(1 1 0)-oriented tetragonal BaCuBi surface [I4_1md, #109], film 6.6 angstroms in thickness; LDA; electron affinity 2.70 eV
NbCrN [P4/nmm]; HSE06; density of states N(E) averaged over approximately EF ± 0.2 eV 0.308 states/eV per atom